crystal  symmetry  system  theory  remark  defect formation energy [eV]
Al4 Ba1  I4/mmm, tetragonal  neutral vacancy on the barium sublattice (V_Ba), 25-atom host supercell, Ba-rich regime  GGA-PBEsol  -  3.32
Hf4CN3  Cmmm  neutral C vacancy, 32-atom cell, from the pure elements  GGA-PBEsol  -  2.16
Mo1 Se4 Ta1  P-6m2, hexagonal  neutral interstitial oxygen atom (O_i), 24-atom cell, chemical potentials of the pure elements  PBE+D3(BJ)  -  -0.88
Al1 As2 Ga3 Sb2  Pmm2, orthorhombic  neutral vacancy on the arsenic sublattice (V_As) (next to 2 Al and 2 Ga), 32-atom cell, chemical potentials of the pure elements  GGA-PBE  -  3.03
H2 O2 Zn1  -  neutral vacancy on the hydrogen sublattice (V_H) in a sheet, 35-atom cell, chemical potentials of the pure elements  GGA-PBE  -  2.67
Cd1 Mg1 O6 Zn4  Cm, monoclinic  neutral vacancy on the zinc sublattice (V_Zn) (site 3 of 4), 36-atom cell, chemical potentials of the pure elements  r²SCAN  doubtful: it includes the strain energy of another functional's geometry  6.14
K6 O7 Si2  P2_1/c, monoclinic  neutral vacancy on the potassium sublattice (V_K) (site 1 of 3), 30-atom cell, chemical potentials of the pure elements  PET-OMat-S (machine-learned potential)  -  2.69
Ag1 F6 Ge1 K1  F-43m, cubic  neutral vacancy on the potassium sublattice (V_K), 36-atom cell, chemical potentials of the pure elements  GGA-PBE  -  4.97
AgBiAsI  R3m  neutral I-on-Bi antisite, 28-atom cell, from the pure elements  r²SCAN  -  0.65
C1 N1 Nb1 Ta1  P6_3mc, hexagonal  neutral vacancy on the niobium sublattice (V_Nb), -0.8% biaxial (0001) strain, 32-atom supercell, elemental reference states  GGA-PBEsol  -  2.82
NiSi3P4  I-42m  neutral Si interstitial, 32-atom cell, from the pure elements  GGA-PBE  doubtful: it includes the strain energy of another functional's geometry  3.63
As4 Ga3 In1  P-43m, cubic  neutral vacancy on the arsenic sublattice (V_As), 32-atom cell, chemical potentials of the pure elements  DFT-LDA  doubtful: it includes the strain energy of another functional's geometry  2.99
GeSiO4  Cmmm  neutral O vacancy (next to 2 Ge and 1 Si), under -1.5% of biaxial strain in the (001) plane ({001} on the underlying tetragonal axes), 24-atom cell, from the pure elements  GGA-PBEsol  -  4.88
CsAlBr4 (cesium tetrabromoaluminate)  Pnma, orthorhombic  neutral vacancy on the bromine sublattice (V_Br) (site 2 of 3), 24-atom cell, chemical potentials of the pure elements  PET-OMat-S (machine-learned potential)  -  3.26
Ba2 O6 Sn1 Zr1  I4/m, tetragonal  neutral interstitial copper atom (Cu_i), 30-atom cell, chemical potentials of the pure elements  LAK  doubtful: it includes the strain energy of another functional's geometry  5.68
Pt3 S3 Se7 Zr2  P3m1, trigonal  neutral vacancy on the zirconium sublattice (V_Zr) (next to 6 Se), 45-atom cell, chemical potentials of the pure elements  r2SCAN+D3(BJ)  -  8.11
LiOH (lithium hydroxide)  -  neutral vacancy on the oxygen sublattice (V_O) in a sheet, 24-atom cell, chemical potentials of the pure elements  SCAN  doubtful: it includes the strain energy of another functional's geometry  4.33
PbSnSSe  R3m  neutral S-on-Se antisite, 28-atom cell, from the pure elements  GGA-PBEsol  -  0.00
ReO3-type tungsten trioxide  -  neutral vacancy on the oxygen sublattice (V_O), 32-atom host supercell, W-rich regime  DFT-LDA  doubtful: it includes the strain energy of another functional's geometry  0.50
Cd2 Se1 Te1  P-4m2, tetragonal  neutral selenium self-interstitial (Se_i), +2% biaxial (001) strain, 32-atom supercell, elemental reference states  GGA-PBEsol  -  0.78
Sr1 Zn13  Fm-3c, cubic  neutral zinc self-interstitial (Zn_i), 28-atom host supercell, Sr-rich regime  PET-OMat-S (machine-learned potential)  -  2.32
S1 Se1 W1  P-6m2, hexagonal  neutral vacancy on the sulfur sublattice (V_S) (site 1 of 2), 48-atom cell, chemical potentials of the pure elements  PET-OMat-S+D3(BJ) (machine-learned potential)  -  3.83
AlCl3 (aluminum chloride)  -  neutral vacancy on the aluminum sublattice (V_Al) in a sheet, 32-atom host supercell, Al-rich regime  MACE-MPA-0 (machine-learned potential)  -  7.62
SnGe  Fmmm  neutral Sn vacancy, under +3% of biaxial strain in the (001) plane, 36-atom cell, Sn-rich  GGA-PBE  -  0.83